Relaxed structures from a DFT study of BF3 adsorbed on bare Al(111)

They can include metastable forms and reference structures, such as a clean host or a free molecule. Learned potentials proposed many of the starting structures, and made any amorphous part.

A slab (Al64BF3), relaxed in r2SCAN+rVV10 with the first 32 atoms held:
68
Lattice="11.281 0 0 -5.6405 9.7697 0 0 0 24" pbc="T T F"
Al 0 1.628 5
Al 2.82 1.628 5
Al 5.641 1.628 5
Al 8.461 1.628 5
Al -1.41 4.071 5
Al 1.41 4.071 5
Al 4.23 4.071 5
Al 7.051 4.071 5
Al -2.82 6.513 5
Al 0 6.513 5
Al 2.82 6.513 5
Al 5.641 6.513 5
Al -4.23 8.956 5
Al -1.41 8.956 5
Al 1.41 8.956 5
Al 4.23 8.956 5
Al 1.41 0.814 7.303
Al 4.23 0.814 7.303
Al 7.051 0.814 7.303
Al 9.871 0.814 7.303
Al 0 3.257 7.303
Al 2.82 3.257 7.303
Al 5.641 3.257 7.303
Al 8.461 3.257 7.303
Al -1.41 5.699 7.303
Al 1.41 5.699 7.303
Al 4.23 5.699 7.303
Al 7.051 5.699 7.303
Al -2.82 8.141 7.303
Al 0 8.141 7.303
Al 2.82 8.141 7.303
Al 5.641 8.141 7.303
Al 2.808 0.007 9.623
Al 5.628 0.008 9.622
Al 8.449 0.008 9.621
Al 11.269 0.008 9.625
Al 1.398 2.449 9.622
Al 4.218 2.451 9.624
Al 7.038 2.45 9.621
Al 9.859 2.45 9.623
Al -0.012 4.892 9.621
Al 2.808 4.892 9.623
Al 5.627 4.893 9.624
Al 8.448 4.893 9.622
Al -1.424 7.336 9.619
Al 1.398 7.336 9.62
Al 4.219 7.335 9.622
Al 7.038 7.335 9.624
Al 8.444 1.639 11.949
Al 1.392 4.082 11.95
Al -0.017 6.525 11.941
Al 2.803 6.525 11.946
Al -0.017 1.639 11.954
Al 2.803 1.64 11.954
Al 5.623 1.64 11.951
Al -1.426 4.082 11.951
Al 4.213 4.082 11.957
Al 7.033 4.082 11.951
Al -2.837 6.524 11.951
Al 5.623 6.524 11.955
Al -4.248 8.966 11.955
Al -1.427 8.966 11.952
Al 1.393 8.967 11.95
Al 4.212 8.966 11.953
B 1.344 5.757 15.417
F 0.046 5.959 15.421
F 2.166 6.782 15.423
F 1.819 4.534 15.469

A slab (Al64BF3), relaxed in r2SCAN+rVV10 with the first 32 atoms held:
68
Lattice="11.281 0 0 -5.6405 9.7697 0 0 0 24" pbc="T T F"
Al 0 1.628 5
Al 2.82 1.628 5
Al 5.641 1.628 5
Al 8.461 1.628 5
Al -1.41 4.071 5
Al 1.41 4.071 5
Al 4.23 4.071 5
Al 7.051 4.071 5
Al -2.82 6.513 5
Al 0 6.513 5
Al 2.82 6.513 5
Al 5.641 6.513 5
Al -4.23 8.956 5
Al -1.41 8.956 5
Al 1.41 8.956 5
Al 4.23 8.956 5
Al 1.41 0.814 7.303
Al 4.23 0.814 7.303
Al 7.051 0.814 7.303
Al 9.871 0.814 7.303
Al 0 3.257 7.303
Al 2.82 3.257 7.303
Al 5.641 3.257 7.303
Al 8.461 3.257 7.303
Al -1.41 5.699 7.303
Al 1.41 5.699 7.303
Al 4.23 5.699 7.303
Al 7.051 5.699 7.303
Al -2.82 8.141 7.303
Al 0 8.141 7.303
Al 2.82 8.141 7.303
Al 5.641 8.141 7.303
Al 2.807 0.008 9.623
Al 5.627 0.008 9.623
Al 8.448 0.008 9.623
Al 11.268 0.007 9.623
Al 9.858 2.449 9.62
Al 1.397 2.45 9.624
Al 4.217 2.45 9.622
Al 7.037 2.45 9.623
Al -0.012 4.892 9.62
Al 2.807 4.892 9.624
Al 5.627 4.893 9.623
Al 8.447 4.892 9.621
Al -1.423 7.336 9.62
Al 1.398 7.335 9.619
Al 4.218 7.335 9.623
Al 7.036 7.336 9.62
Al -1.429 4.082 11.944
Al -2.839 6.524 11.942
Al -0.018 6.525 11.941
Al -0.018 1.64 11.953
Al 2.802 1.639 11.953
Al 5.623 1.639 11.952
Al 8.443 1.64 11.951
Al 1.392 4.082 11.954
Al 4.212 4.082 11.953
Al 7.034 4.082 11.954
Al 2.802 6.523 11.953
Al 5.623 6.524 11.953
Al -4.248 8.966 11.953
Al -1.428 8.966 11.953
Al 1.392 8.966 11.951
Al 4.212 8.966 11.953
F -1.56 4.458 15.427
B -1.377 5.758 15.401
F -0.158 6.25 15.421
F -2.411 6.568 15.417

A slab (Al64BF3), relaxed in rev-vdW-DF2 with the first 32 atoms held:
68
Lattice="11.4311 0 0 -5.7155 9.8996 0 0 0 24.3192" pbc="T T F"
Al 0 1.65 5.066
Al 2.857 1.65 5.066
Al 5.716 1.65 5.066
Al 8.573 1.65 5.066
Al -1.429 4.125 5.066
Al 1.429 4.125 5.066
Al 4.286 4.125 5.066
Al 7.145 4.125 5.066
Al -2.857 6.6 5.066
Al 0 6.6 5.066
Al 2.857 6.6 5.066
Al 5.716 6.6 5.066
Al -4.286 9.075 5.066
Al -1.429 9.075 5.066
Al 1.429 9.075 5.066
Al 4.286 9.075 5.066
Al 1.429 0.825 7.4
Al 4.286 0.825 7.4
Al 7.145 0.825 7.4
Al 10.002 0.825 7.4
Al 0 3.3 7.4
Al 2.858 3.3 7.4
Al 5.716 3.3 7.4
Al 8.573 3.3 7.4
Al -1.429 5.775 7.4
Al 1.429 5.775 7.4
Al 4.286 5.775 7.4
Al 7.145 5.775 7.4
Al -2.857 8.249 7.4
Al 0 8.249 7.4
Al 2.858 8.249 7.4
Al 5.716 8.249 7.4
Al -1.42 2.467 9.748
Al -2.85 4.944 9.749
Al 0.01 4.944 9.749
Al -4.28 7.42 9.749
Al -1.42 7.421 9.749
Al 1.44 7.42 9.749
Al 1.438 2.469 9.754
Al 4.296 2.47 9.752
Al 7.153 2.469 9.753
Al 2.867 4.944 9.754
Al 5.724 4.944 9.753
Al 4.296 7.42 9.754
Al -5.707 9.894 9.754
Al -2.849 9.895 9.753
Al 0.009 9.895 9.753
Al 2.867 9.894 9.754
Al 0.021 1.638 12.124
Al 2.879 1.638 12.124
Al 5.737 1.637 12.123
Al 8.594 1.638 12.122
Al -1.409 4.112 12.109
Al 1.449 4.112 12.125
Al 4.307 4.112 12.124
Al 7.166 4.113 12.123
Al -2.839 6.588 12.108
Al 0.021 6.588 12.109
Al 2.878 6.587 12.125
Al 5.736 6.587 12.124
Al -4.266 9.062 12.125
Al -1.408 9.061 12.123
Al 1.449 9.062 12.122
Al 4.307 9.062 12.125
B -1.383 5.736 15.649
F -1.349 4.413 15.67
F -2.547 6.368 15.658
F -0.255 6.428 15.671

A slab (Al64BF3), relaxed in vdW-DF2 with the first 32 atoms held:
68
Lattice="11.5698 0 0 -5.7849 10.0198 0 0 0 24.6144" pbc="T T F"
Al 0 1.67 5.128
Al 2.892 1.67 5.128
Al 5.785 1.67 5.128
Al 8.678 1.67 5.128
Al -1.446 4.175 5.128
Al 1.446 4.175 5.128
Al 4.338 4.175 5.128
Al 7.231 4.175 5.128
Al -2.892 6.68 5.128
Al 0 6.68 5.128
Al 2.892 6.68 5.128
Al 5.785 6.68 5.128
Al -4.338 9.185 5.128
Al -1.446 9.185 5.128
Al 1.446 9.185 5.128
Al 4.338 9.185 5.128
Al 1.446 0.835 7.49
Al 4.338 0.835 7.49
Al 7.231 0.835 7.49
Al 10.124 0.835 7.49
Al 0 3.34 7.49
Al 2.892 3.34 7.49
Al 5.785 3.34 7.49
Al 8.678 3.34 7.49
Al -1.446 5.845 7.49
Al 1.446 5.845 7.49
Al 4.338 5.845 7.49
Al 7.231 5.845 7.49
Al -2.892 8.349 7.49
Al 0 8.349 7.49
Al 2.892 8.349 7.49
Al 5.785 8.349 7.49
Al -1.422 2.489 9.866
Al 1.471 2.491 9.873
Al 4.362 2.492 9.871
Al 7.254 2.491 9.871
Al -2.871 4.995 9.866
Al 0.025 4.995 9.866
Al 2.917 4.996 9.873
Al 5.808 4.996 9.872
Al -4.318 7.503 9.867
Al -1.423 7.504 9.865
Al 1.473 7.503 9.866
Al 4.362 7.502 9.874
Al -5.761 10.006 9.874
Al -2.869 10.007 9.871
Al 0.023 10.007 9.871
Al 2.916 10.006 9.873
Al 0.041 1.647 12.284
Al 2.933 1.647 12.283
Al 5.826 1.647 12.279
Al 8.717 1.647 12.28
Al -1.407 4.151 12.261
Al 1.487 4.152 12.284
Al 4.379 4.151 12.283
Al 7.272 4.152 12.28
Al -2.854 6.658 12.257
Al 0.041 6.658 12.26
Al 2.933 6.656 12.284
Al 5.825 6.656 12.284
Al -4.298 9.162 12.284
Al -1.405 9.161 12.28
Al 1.486 9.162 12.28
Al 4.379 9.162 12.285
F -1.37 4.506 15.937
B -1.388 5.836 15.918
F -2.549 6.486 15.921
F -0.244 6.517 15.935
